Computed values

[PBEsol] IrCo2PtAl4 [R-3m]: formation enthalpy = -0.78 eV atom⁻¹
[WC] CrMnIrNi [#47] (remark: not the ground state; doubtful): formation enthalpy = -0.08 eV atom⁻¹
[r2SCAN] Ag₂In₂SnSb [#160]: formation enthalpy = 0.03 eV atom⁻¹
[PBEsol] KOsAlH₆ [#149]: formation enthalpy = -0.26 eV atom⁻¹